Simulation summary

We ran r2SCAN ΔSCF on r2SCAN+rVV10 geometries on a surface O atom (bonded to 2 Ta, and to Mo of the adsorbate; 2.9 Å below the adsorbate-free surface's top heavy atom) beside intact adsorbed MoO2Cl2 on amorphous Ta2O5 with 4.7 OH per nm² (coverage 0.79 per nm²) (remark: its lab check passed, but had no case like this; one small patch, and a learned potential made the glass; the surface is metastable, as it has a lower form) and found that its BE(O 1s) relative to E_vac of the surface prior to adsorption (single-line experimental calibration) is 535.42 eV, its oxygen 1s core-electron binding energy shift (ΔCEBE) from the same level in the substrate is 0.18 eV, its O 1s CLS in the initial-state approximation, relative to the substrate peak is 0.24 eV and its final-state contribution to the O 1s core-level shift relative to the substrate peak is -0.06 eV. We ran PBEsol on r2SCAN+rVV10 geometries on rutile TiO2 with 1 Ti replaced by Be and 2 by Sb in a supercell of 16 formula units (space group P1, lowest-energy configuration sampled, fully relaxed at zero pressure, a ≤ b in the parent rutile frame) (remark: this method missed its lab check; the rutile cell is partly reconstructed; the rutile cell can't hold a distortion that may lower it) and found that its optical relative permittivity parallel to a is 6.30, its ε∞ (E ∥ b) is 6.29 and its ε∞ along c is 7.42. When vacancy-compensated Er-doped Hf0.5Zr0.5O2 in the antipolar Pbca structure, 6.25% Er on cation sites, 1.56% V_O on O sites (in-plane lattice fixed to the polar phase's (111) plane at +2% biaxial strain, most stable orientation of this phase, one Hf15Zr15Er2O63 special quasirandom structure) is calculated with r2SCAN+rVV10, the Er effective coordination number is 6.4, the average first-shell bond length of Er is 2.267 Å, the Hf effective coordination number is 6.7, the average first-shell bond length of Hf is 2.145 Å, the Zr effective coordination number is 6.6 and the average first-shell bond length of Zr is 2.158 Å. When a substitutional vanadium dopant in diamond-cubic Ge (space group No. 227) (lowest-energy structure taken separately for each charge) is calculated with HSE06, the principal value of the isotropic elastic dipole tensor, P, for q = -1 and EF = E_VBM (positive = expansive) is 2.5 eV. We ran r2SCAN on an O atom (bonded to 4 In; 3.01 Å from the defect) at an O vacancy holding one H (charge -1; as H on metal; the missing O was bonded to 4 In; nearest metals In at 1.7 Å, In at 2.3 Å, In at 2.4 Å, In at 2.7 Å and In at 3.2 Å) in amorphous In-Ga oxide (In:Ga = 3:1) (remark: such values missed their lab check; a learned potential made the glass; it may ionize in a larger cell; metals trap two of the electrons, and in HSE06 such forms are almost never as stable as charge +1) and found that its electric quadrupole coupling constant C_Q of the O-17 nucleus is 2.19 MHz and its ηQ is 0.38. We ran HSE06 on Hf substituting for Si near the interface between HfO2 and Si(001) (2.7 Å into the Si from interface 2, the lower (001) face of Si against HfO2, at a site bonded to 4 Si) (remark: one site in one model) and found that its net spin moment of the cell at charge +1 is 1 μ_B, its length of the shortest bond formed by the Hf atom, with O, charge state +1 is 2.205 Å, its IAO charge of the Hf atom, charge state +1 is 0.97 e and its largest atomic Hirshfeld spin population, on Si, charge state +1 is 0.30 μ_B. We ran r2SCAN+rVV10 on a shorted capacitor of polar (Pca21) Hf0.5Zr0.5O2 (111) between Ir(111) electrodes (6 cation planes thick, ordered alloy, fcc Ir strained to fit the film, abrupt single-domain model, polarization counted from cubic fluorite, polarized from bottom to top, with one O vacancy just above cation plane 5 from the bottom (by its place in the cubic fluorite), on a site that is fourfold in the bulk, one per 45 Å², neutral cell) (remark: not checked against measurements) and found that its uncorrected E_form per vacancy with μ set by O2 at 0 K is 5.76 eV, its defect-induced Bader electron gain of the bottom electrode's own atoms is 0.15 and its Bader electron transfer from the defect to the top electrode atoms is 0.50. When Be_{Si} in β-SiC (spin state with total moment 1 μB for defect charge -1 and 0 μB for defect charge -2) is calculated with HISS + one-dimensional multiphonon theory with HSE06 coupling (remark: such values missed their lab check badly, and real capture can be far faster), the σn (direct multiphonon, 300 K, q = -1) is 1.5e-18 cm². We ran HSE06 (partly with r2SCAN force constants) + T-matrix and Boltzmann transport on Cu_{i} in c-Si (charge state q = 0, spin S = 1/2, defect density 1×10²⁰ cm⁻³) (remark: the same calculation in r2SCAN missed its lab check; leaves out scattering by the defect's spin or reorientation) and found that its κ_lat at 300 K with defect-induced IFC changes alone (defect mass set to zero) is 130 W/mK. We ran HSE06 + transition-state theory with a kT/h prefactor on a C dangling bond (backed by three Si) near the interface of SiO2 on the polar faces of 4H-SiC (model 3) (0.7 Å into the 4H-SiC from interface 2, the C face, (000-1), of 4H-SiC against SiO2, total charge 0, reaction: C• + H2 → C-H + H) (remark: one path at one site in one model; this method missed its lab check) and found that its base-10 logarithm of the zero-point-corrected forward rate in s⁻¹ at 125 °C is 10.8 and its base-10 logarithm of the zero-point-corrected forward rate in s⁻¹ at 400 °C is 11.9. We ran r2SCAN on Ni solute at the (20-21)[1-210] symmetrical tilt grain boundary in hcp Ru (solute on the Ru site 1.3 Å away from the interface plane, boundary area of 0.72 nm² per solute atom) (remark: this method missed its lab check) and found that its impurity segregation energy with respect to the substitutional position in bulk Ru (negative = attractive) is -0.29 eV. We ran RPBE//rev-vdW-DF2 on the CH3C(CH2)OH adsorbate on Ir(100) (remark: the same calculation in rev-vdW-DF2 missed its lab check) and found that its adsorption energy (negative values indicate binding) is -0.61 eV and its formation energy referenced to gas-phase CH4, H2O and H2 is 3.11 eV. When a slab model of the orthorhombic Pca21 ZrO2 (001) surface (free-standing, 6 cation layers) (polar axis c, 1×2 cell, 2 OH⁻ on the positive face and 2 H⁺ on the negative face, co-doped with 1 Ta for Zr and 1 N for O per 53 Å² cell, dopants in the middle layers) is calculated with LDA on r2SCAN+rVV10 geometries (remark: not checked against measurements; sensitive to the arrangement of H; its sign can depend on which middle layer the dopants took), the doping-induced change in the vacuum level difference (positive polar surface minus negative polar surface) is -0.07 eV. We ran PBEsol ΔSCF on r2SCAN geometries on Ir_{i} in alpha-Al2O3 (space group No. 167) (charge +1, atom: O with 4 Al at 1.85 to 2.40 Å and 1 Ir at 2.01 Å, 2.0 Å from the defect) (remark: such values missed their lab check) and found that its binding-energy shift of the O 1s photoemission peak from its position in the defect-free material is 0.66 eV. When the V_Co–H complex in cubic CoSi2 (space group No. 225) is calculated with PBEsol on rescaled r2SCAN geometries (remark: not checked against measurements), the log₁₀(N_vac/N_host) for a trapped H fraction of 0.5 at T = 100 °C is -5.6, the log₁₀(N_vac/N_host) for a trapped H fraction of 0.5 at T = 400 °C is -3.5 and the log₁₀(N_vac/N_host) for a trapped H fraction of 0.5 at T = 800 °C is -2.5. We ran r2SCAN+rVV10 on Al_ad on free-standing puckered single-layer GeS (remark: the same atoms are lower as another defect; not checked against measurements) and found that its zero-charge defect formation energy, bulk fcc aluminum reservoir is 1.83 eV. We ran rev-vdW-DF2 with HSE06 band edges on Ca_{Ga} in zinc blende GaSb (space group No. 216) (chemical potentials referenced to the elemental phases) (remark: an unsure finite-size correction; not checked against measurements) and found that its energy of defect formation with the Fermi level at the gap centre is -0.10 eV and its thermodynamically stable charge state at EF = E_VBM + Eg/2 is -1 e. When the transition state of the gas-phase protolysis IrF5I + HI → IrF4I2 + HF (quartet path, step 1 of 2) is calculated with ωB97X-D3(BJ), the absolute frequency of the imaginary mode is 154 1/cm, the length of the extra fluorine-iodine bond connecting the two reaction partners is 2.32 Å, the Mayer bond order (MBO) of the additional F–I bond linking the reactants is 0.41, the net Hirshfeld charge on the first reactant moiety is -0.53 e and the net spin population on the first reactant fragment is 2.27. We ran HSE06 on HSE06+D3(BJ) geometries on a Si atom (bonded to 3 O at 1.61 to 1.65 Å and 1 Si at 2.43 Å; 1.4 Å from the defect's centre; 7.1 Å into the amorphous SiO2 from the other interface) at an O vacancy (charge 0; 7.6 Å into the amorphous SiO2 from the interface) in a stack of a-SiO2/1L-MoS2 heterostructure (remark: one small model of the interface) and found that its q_IAO(Si) in the ground state is 1.39 e. We ran HSE06 ΔSCF on r2SCAN+rVV10 geometries on an As atom (bonded to 3 H, and to Hf of the surface) of intact adsorbed AsH3 on HfO2(-111) (monoclinic, fluorinated, F coverage 18.3 nm⁻²) (adsorbed at a surface density of 0.76 × 10¹⁴ per cm²) (remark: its lab check passed, but had no case like this; the surface is metastable, as it has a lower form; its calibration, in a metal, may not carry over; a bond of the surface opens) and found that its BE(As 3d5/2) relative to E_vac of the surface prior to adsorption (single-line experimental calibration) is 49.25 eV. We ran PBEsol on HSE06 geometries on the Ag_{Zn}-S_{O} complex in B4 ZnO (charge 0, spin 1/2, about C3v symmetry, nucleus: O with 3 Zn at 1.93 to 1.95 Å and 1 Ag at 2.19 Å, 2.19 Å from the atom with the most spin, mean of 3 alike) and found that its ¹⁷O isotropic hyperfine coupling constant is -10.7 MHz, its A_dip(¹⁷O) (A∥ = A_iso + 2A_dip) is -12.5 MHz, its electric quadrupole interaction constant eQV_zz/h of O-17 is 0.77 MHz and its spin-up minus spin-down electron count in the atom's Voronoi cell is 0.077 electrons. When interstitial O in non-crystalline In-Ga oxide of metal ratio In:Ga = 1:1 (relative to (1/2)O2 with EF at the CB minimum, site whose relaxed q = 0 state is a peroxy group, bonds in Å: first O to Ga 1.91 and In 2.38, second O to In 2.12 and 2.13) is calculated with r2SCAN (remark: a learned potential made the glass; not checked against measurements, and a related check on crystals missed; one site in one model), the energy required to form the defect in charge state 0 is 0.91 eV and the energy required to form the defect in charge state -2 is -0.30 eV. We ran HSE06 on interstitial-type N defect near the boundary of non-crystalline Al2O3 on non-crystalline InGaZn4O7 (1.7 Å inward from interface 1 in amorphous InGaZn4O7, bonded to 1 Al + 2 O at q = +3 and to 1 O + 3 Zn at q = -1) (remark: one site in one model; its depth differs with its charge) and found that its net spin moment of the cell at charge +2 is 1 μ_B, its length of the shortest bond formed by the N atom, with O, charge state +2 is 1.301 Å, its IAO charge of the N atom, charge state +2 is 0.13 e and its largest atomic Hirshfeld spin population, on N, charge state +2 is 0.52 μ_B. We ran r2SCAN on one additional F atom incorporated in an amorphous Ta2N matrix (average over structural realizations, fractional occupancy 0.5 at the lowest-energy site, at equilibrium in an ideal F2 atmosphere) (remark: not checked against measurements; a cell of the glass isn't fully settled; a most stable site has a host atom moved to another place, and a lower one may have been missed; a site's energy may be too low, if the glass itself settled; a learned potential made the glass) and found that its log₁₀[p_gas(25 °C)/bar] is -126.0, its log₁₀[p_gas(100 °C)/bar] is -98.9 and its log₁₀[p_gas(400 °C)/bar] is -51.2.